Ga2InFe6Ti3 (space group Immm, #71); PBEsol; Ga–neighbour distance averaged over the 8 closest atoms 2.497 Å